Simulation summary

compound & symmetry & system & method & density of states within about 0.4 eV of the Fermi energy [states/eV per atom] \\
\hline
YZr2Pt9 & P4/mmm & W substituting for Zr, 1 in 4 & r²SCAN & 0.284 \\